Cu2HgS4Si (Pmn2_1), Zr substituting for Hg, site fraction 1/4
functional: HSE03
computed width of the largest electronic gap close to EF: 0.861 eV
computed E_gap (HOMO-LUMO): 0.861 eV

As2Cu2Hf (P-3m1), neutral interstitial Li, periodic cell with 30 atoms
functional: LDA
electronic density of states near the Fermi level (within about 0.4 eV): 0.283 states/eV per atom

Ba2NaO6Ru (Fm-3m)
functional: SevenNet-l3i5 (machine-learned potential)
cell volume per atom: 14.6 Å³/atom

Li2PdSb (F-43m), neutral Pd vacancy, 32-atom cell
functional: r²SCAN
electronic density of states near the Fermi level (within about 0.4 eV): 0.318 states/eV per atom

LiNiScSi (F-43m), neutral Li-on-Si antisite defect, periodic cell with 32 atoms
functional: vdW-DF2
remark: doubtful: the moment doesn't fit the electron count, so bands are partly filled on this k-mesh
computed width of the largest electronic gap close to EF: 0.319 eV
computed E_gap (HOMO-LUMO): 0.000 eV

Ba3Nb2S7 (I4/mmm)
functional: r²SCAN
electronic density of states near the Fermi level (within about 0.4 eV): 0.261 states/eV per atom

GeHfNi (010) (Pnma), film thickness 9.6 Å
functional: PBEsol
work function Φ: 4.42 eV

AgTi2 (I4/mmm)
functional: r²SCAN
a-axis length: 2.930 Å
c lattice constant: 11.94 Å
experiment: a = 2.95 Å (MoSi2 type (C11b))

Sc2GaAlAs4 (Amm2)
functional: r²SCAN
E_form: -0.74 eV atom⁻¹

Ag2AlBO4 (100) (I-4), film thickness 12.0 Å
functional: LDA
ionization potential (IP): 5.84 eV

NiPd2Te2 (010) (Ibam), film thickness 22.5 Å
functional: r2SCAN+rVV10
surface formation energy: 0.42 J/m2

CaAl2Si2-type BaMg2As2 (P-3m1), (11-20) surface, 6.7 Å film
functional: PET-OMat-S (machine-learned potential)
surface formation energy: 0.63 J/m2